1. InGaZnO4 (amorphous), In atom (bonded to 5 O and 1 H; to 6 O without the defect; 1.95 Å from the defect) at an O vacancy holding one H (charge +1; as H on metal; the missing O was bonded to 3 In and 1 Ga; nearest metals In at 1.9 Å, In at 2.1 Å, Ga at 2.4 Å, In at 2.4 Å and Ga at 3.3 Å): r²SCAN (remark: not checked against measurements; a learned potential made the glass; includes a lasting rearrangement of the glass; without the cell's charged background, about 0.2 eV higher per unit of positive charge; with the core hole its sign may differ) initial-state In 1s binding-energy shift (relative to its element's mean in the defect-free film) 0.07 eV, initial-state In 1s binding-energy shift (relative to the same atom without the defect) 0.33 eV
2. alpha-cristobalite SiO2 (101) surface, single silanol coverage 4.9 /nm², reaction O-WF5* + BEt3 → O-WEtF4* + BEt2F (ligand swap with a co-reactant; following O-H* + WF6 → O-WF5* + HF; the grafted W is bonded to one O of the surface), lateral cell area of 1.63 nm²: transition-state theory on HSE06-D3(BJ)//r2SCAN+rVV10 (remark: not checked against measurements) log10 of the rate constant of crossing the barrier in s⁻¹ (from the adsorbed state, 100 °C) -8.4, log10 of the rate constant of crossing the barrier in s⁻¹ (from the adsorbed state, 200 °C) -4.3, log10 of the rate constant of crossing the barrier in s⁻¹ (from the adsorbed state, 300 °C) -1.6, log10 of the rate constant of crossing the barrier in s⁻¹ (from the adsorbed state, 400 °C) 0.2
3. C (Fd-3m), O on C's site, charge +1, 1 unpaired electron, no free-carrier scattering, 1e20 defects/cm³, 300 K, relaxation-time approximation: r2SCAN + T-matrix and Boltzmann transport (remark: this method missed its lab check on dopants that give free carriers; leaves out scattering by the defect's spin or reorientation) phonon frequency (below which 50% of the heat is carried) 6.4 THz, phonon mean free path (below which 50% of the heat is carried) 1300 nm
4. TiPdGe (P-62m), r2SCAN structure: r2SCAN + SOC mean Fermi velocity 2.35 ×10⁵ m/s
5. orthorhombic nickel monosilicide (Pnma, #62), H in an interstitial position (H_i), another low-energy site, H with 2 Ni and 2 Si neighbors, 1.58 Å from the nearest ideal Ni lattice position: PBEsol on rescaled r2SCAN geometries (remark: not checked against measurements) relative energy (above r2SCAN's most stable site, which has H next to 3 Ni and 2 Si; without zero-point energy) 0.26 eV
6. homogeneous gas-phase protolytic reaction between MoO2I2 and HCOOH producing MoO2(HCOO)I and HI: transition-state theory with Eckart tunneling on PW6B95-D3(BJ)//ωB97X-D3(BJ) (remark: the same calculation in ωB97M-V missed its lab check on rates) log10 of the rate constant in cm³ molecule⁻¹ s⁻¹ (100 °C, high-pressure limit) -22.3, log10 of the rate constant in cm³ molecule⁻¹ s⁻¹ (200 °C, high-pressure limit) -20.7, log10 of the rate constant in cm³ molecule⁻¹ s⁻¹ (300 °C, high-pressure limit) -19.6, log10 of the rate constant in cm³ molecule⁻¹ s⁻¹ (400 °C, high-pressure limit) -18.8
7. Si_3≡C• defect near the interface of SiO2 on the polar faces of 4H-SiC, 0.8 Å into the 4H-SiC from interface 2, the C face, (000-1), of 4H-SiC against SiO2, total charge 0, reaction: C• + H2O → C-OH + H: r2SCAN+rVV10 + transition-state theory with a kT/h prefactor (remark: one path at one site in one model; the released atom ends up bonded, not free; an end point may not be fully relaxed; not checked against measurements) log10 of the zero-point-corrected reverse rate per second (at 125 °C) 5.4, log10 of the zero-point-corrected reverse rate per second (at 400 °C) 8.7
8. reaction Rh(CH2CHCHCH2)Cp(g) + 1/2 CH3OH(g) → Rh(s) + CH2CHCHCH2(g) + 1/2 HCHO(g) + 5/2 C2H2(g) + 1/2 H2(g): rev-vdW-DF2 (remark: this method missed its lab check, putting depositions too far uphill) electronic reaction energy 5.71 eV, reaction free energy with each gas at 1 bar (200 °C) 2.94 eV, reaction free energy with each gas at 1 bar (300 °C) 2.44 eV, reaction free energy with each gas at 1 bar (400 °C) 1.93 eV
9. substrate-free TiO2 film (tetragonal rutile, P42/mnm) with (001) orientation and 9 layers of cations, unpassivated: PBEsol in Quantum ESPRESSO on r2SCAN+rVV10 geometries (remark: not checked against measurements) surface energy (mean of both faces) 1.51 J/m²
10. CuAu-I Ga0.5Al0.5As, Y at the Al position (Y_Al), ordered compound, μ_i set to the pure elements: r2SCAN with HSE06 band edges (remark: not checked against measurements) formation energy with Fermi level in mid gap -0.13 eV, most stable charge with Fermi level in mid gap 0.00 e
11. m-hafnium oxide, H in an interstitial position neighboring N at the O position (H_i–N_O), O sublattice position coordinated by 3 Hf atoms, mean separation 2.08 Å, total spin magnetization 0 μB (charge state +2), 1 μB (charge state +1): HSE (remark: one charge is never the lowest (negative U)) transition level above valence band (+2/+1) 2.02 eV, transition level below conduction band (+2/+1) 3.70 eV
12. the aqueous cleavage of the Si-O bond of SiF3-OSi(OH)F2 (a cluster model of SiO2) by HF, 3 further explicit waters, etchant at 1 mol/L, associative path: ωB97M-V/SMD//B3LYP-D4 (remark: this method missed its lab check) Gibbs energy of the reactant complex relative to the separated reactants (25 °C) 15.5 kJ/mol, Gibbs energy of the first transition state relative to the separated reactants (Si-F forms and H transfer, 25 °C) 20.8 kJ/mol, Gibbs energy of the first intermediate relative to the separated reactants (adduct, 25 °C) -12.1 kJ/mol, Gibbs energy of the second transition state relative to the separated reactants (Si-O forms, 25 °C) 6.5 kJ/mol, Gibbs energy of the second intermediate relative to the separated reactants (adduct, 25 °C) 3.5 kJ/mol, Gibbs energy of the third intermediate relative to the separated reactants (adduct, 25 °C) -9.3 kJ/mol
13. a-Ta2O5 with an OH site density of 4.7 sites/nm², reaction MoOCl4 → MoOCl3* + Cl* (with one of the surface's O pulled off it and onto the Mo), slab cell with a surface area of 1.27 nm²: r2SCAN+rVV10 (remark: one patch of a glass that a learned potential made; the slab has a lower form) Mo-O distance at the transition state (a bond that the reaction forms) 1.87 Å, Cl-Ta distance at the transition state (a bond that the reaction forms) 3.47 Å, Mo-Cl distance at the transition state (a bond that the reaction breaks) 2.57 Å, lower bound on the transition state's imaginary frequency 36 cm-1
14. In-Ga-Zn oxide (amorphous, 1:4:1 metal atomic ratio), Zn atom (bonded to 4 O; 2.50 Å from the defect) at an O vacancy holding one H (charge -1; as H on metal; the missing O was bonded to 1 In and 2 Ga; nearest metals Ga at 1.4 Å, In at 1.9 Å, Ga at 2.1 Å, In at 3.4 Å and Ga at 3.5 Å): LAK on r2SCAN geometries (remark: such values missed their lab check; a learned potential made the glass; metals trap two of the electrons, and in HSE06 such forms are almost never as stable as charge +1) quadrupole coupling C_Q of ⁶⁷Zn -27.0 MHz
15. fluorinated α-Al2O3(0001) with 15.3×10¹⁴ F/cm², reaction Al* + F* + HBr(g) → AlBr* + HF(g) at a top Al atom (originally bonded to 3 O and 3 F), A = 1.37 nm² per surface cell: r2SCAN+rVV10 (remark: not checked against measurements) reaction energy of the ligand's uptake 1.44 eV
16. dangling bond on nitrogen bridging two silicon atoms, with hydrogen introduced, near the interface of a Si3N4 film on (001)-oriented Si, distance from interface 1 into the amorphous Si3N4: 3.1 Å: HISS (remark: one site in one model; shallow levels aren't counted; a lower structure may be missing) stable charge across the gap of Si 0.00 e
17. amorphous Ga-Zn oxide (Ga:Zn = 5:1): DD-PBE0 (remark: a learned potential made the glass) electronic dielectric constant 3.24
18. O vacancy near the o-Hf0.5Zr0.5O2(100)/a-SiO2 interface, 1.9 Å into the amorphous SiO2 from interface 1, at a site bonded to 2 Si, Fermi level at the VBM of orthorhombic Hf0.5Zr0.5O2, against O2 molecules: r²SCAN (remark: one site in one model; not checked against measurements) formation energy (charge +1) 4.64 eV, formation energy (charge 0) 4.97 eV
19. slab of AlN(0001) passivated with OH on ¾ of its uppermost Al atoms and H2O on the remaining ¼, etch step *Al + *OH + HF(g) → *Al-F + H2O(g) (HF turning OH into H2O), A = 1.00 nm² per surface cell: r2SCAN+rVV10 (remark: the polar slab has an unscreened field; the surface is metastable, as it has a lower form) Al-F distance at the transition state (a bond that the reaction forms) 2.95 Å, O-H distance at the transition state (a bond that the reaction forms) 1.27 Å, F-H distance at the transition state (a bond that the reaction breaks) 1.08 Å, O-Al distance at the transition state (a bond that the reaction breaks) 1.79 Å, lower bound on the transition state's imaginary frequency 50 cm-1
20. cubic molybdenum (Im-3m, #229), isolated 1.78 nm thick (110) slab, thickness 8 ML, temperature 300 K, current direction [1-1-1]: PBEsol on rescaled r2SCAN geometries (remark: not checked against measurements) ballistic conductance per width 31.6 G₀/nm, ballistic conductance per cross-sectional area 1.38 ×10¹⁵ S/m², ratio to the bulk's ballistic conductance per area 1.07, ratio to the bulk's conductivity (at the same constant relaxation time) 0.901
21. a single Ti adatom on Ti(0001) under 1.5% of biaxial compression: RPBE (remark: not checked against measurements) hopping diffusion barrier in the easiest direction 0.100 eV
22. one iron atom on an unsupported 1T-TiS2 monolayer with two sulfur vacancies, one on each side, at the closest possible distance, where the atom settles on the sheet: r2SCAN+rVV10 (remark: this method missed its lab check) distance from the sheet's mid-plane 2.03 Å
23. the gas-phase dissociative electron attachment e⁻ + ZnCl2 → ZnCl⁻ + Cl: r2SCAN-D4//ωB97X-D3(BJ) (remark: not checked against measurements) thermochemical threshold energy at 0 K 2.32 eV
24. H_ad on the Si-terminated tetragonal MoSi2(112) slab already carrying Si adatoms at an areal density of 16.9 nm⁻², lateral cell area: 1.24 nm²: rev-vdW-DF2 (remark: this method missed its lab check on clean surfaces; the surface itself rearranges; the layer rearranges into a lower form than its reference; the layer has a lower arrangement that the search missed) formation energy (against H2(g)) -0.70 eV, change in adsorption energy from the clean surface (positive if weaker) -0.18 eV
25. Lu4Ni13C4 (Cmmm), r2SCAN structure, axes c < a < b: GGA-PBEsol ballistic conductance per area (across the (111) plane) 0.290 ×10¹⁵ S/m²
26. monoclinic La3Ni4Ga2 intermetallic (C2/m, #12), relaxed using the r2SCAN functional, b the shortest axis and a the longest: HSE06 + Boltzmann transport with a constant mean free path (remark: not checked against measurements) transverse orbital magnetoresistance Δρ/ρ (averaged over three axes, with field times mean free path at 100 T nm) 3.3 %, transverse orbital magnetoresistance Δρ/ρ (averaged over three axes, with field times mean free path at 1000 T nm) 76 %, longitudinal orbital magnetoresistance Δρ/ρ (averaged over three axes, with field times mean free path at 100 T nm) 1.6 %, longitudinal orbital magnetoresistance Δρ/ρ (averaged over three axes, with field times mean free path at 1000 T nm) 26 %
27. cyclo[C(CH(CH2)2)CHCC(CH3)(O)CHCH](ads) + O(ads) → cyclo[C(CH(CH2)2)CCHC(CH3)(O)CCH](ads) + OH(ads) on Ru(10-15): harmonic transition-state theory on rev-vdW-DF2 (remark: this method missed its lab check on barriers) log10 of the forward rate constant in s⁻¹ (200 °C, per site at unit coverages) -0.9, log10 of the forward rate constant in s⁻¹ (300 °C, per site at unit coverages) 1.5, log10 of the forward rate constant in s⁻¹ (400 °C, per site at unit coverages) 3.2, log10 of the backward rate constant in s⁻¹ (300 °C, per site at unit coverages) 4.1
28. the gas-phase dissociative ionization e⁻ + ZrCl(NH2)2 → ZrCl(NH2) + NH2⁺ + 2 e⁻: CCSD(T)//ωB97X-D3(BJ) (remark: not checked against measurements; a ground state's spin is unsure) thermochemical threshold energy at 0 K 15.76 eV
29. Hf0.5Zr0.5O2, tetragonal, S.G. P42/nmc, 12.5% of cation sites occupied by Ce, epitaxial constraint: polar phase (111), biaxial strain +2%, orientation of lowest energy for this phase, 1 SQS, Hf14Zr14Ce4O64: GGA-PBEsol (remark: the same calculation in r2SCAN+rVV10 missed its lab check; the tetragonal cell is distorted, and is tetragonal only on average) mean static permittivity (at fixed strain) 34.1, static permittivity normal to the film (at fixed strain, with its fourfold axis at about 55° to the film's normal) 31.8, lowest principal static permittivity (at fixed strain) 23.6, middle principal static permittivity (at fixed strain) 37.2, highest principal static permittivity (at fixed strain) 41.3
30. vacuum-separated Hf0.5Zr0.5O2 (010) slab containing 6 cation layers and constructed from the monoclinic structure (space group P21/c), alternating Hf and Zr planes, 2×1 supercell, clean surfaces: HSE06 on r2SCAN+rVV10 geometries (remark: this method missed its lab check; the k-mesh can miss a band edge) ionisation energy (from the bulk band edge, mean of both faces) 8.91 eV
31. Be-substituted wurtzite AlN, 12.5% on cation sites, with 4.17% of N sites vacant to compensate, zero external stress, random alloy modelled by one Al42Be6N46 SQS, no domain walls: r2SCAN+rVV10 clamped-ion piezoelectric constant e33 -0.38 C/m², internal-strain part of the piezoelectric constant e33 1.82 C/m², clamped-ion elastic constant C33 446 GPa
32. cubic platinum dialuminide (Fm-3m, #225), F in an interstitial position (F_i), F2 partial pressure of 1 bar, provided no compound precipitates: r²SCAN (remark: not checked against measurements; a lower, broken-up form of the interstitial isn't counted; beyond the dilute limit, so only a formal value) log10 of the solubility in F atoms per host atom (100 °C) 20.9, log10 of the solubility in F atoms per host atom (400 °C) 10.2, log10 of the solubility in F atoms per host atom (800 °C) 5.2